compound	space group	system	expt.	theory	calculated E_gap [eV]
ZnInPSe	R3m	-	-	PBEsol	0.77
ZrTaNbSb	I4/mmm	-	-	SOGGA	0.00
Nb-Ru-Mo compound Nb3Ru2Mo2	R-3m	-	-	HISS	0.00
ScYAl2N4	Cmmm	at 6 GPa	-	r2SCAN	1.20
Fe-Cd compound Fe5Cd	Cmmm	same cell size and shape as Fe5Zn	-	HSE06	0.00
In3GaAl2Sb6	Pm	-	-	evGW0@r²SCAN	0.86
ordered Ti0.75Hf0.25C	Cmmm	(001) biaxial strain, ε = -3%	-	HSE06	0.00
titanium germanide TiGe2	Pnma	-	TiGe2 (Fddd): band gap 0 eV (metallic, no gap)	PBEsol	0.00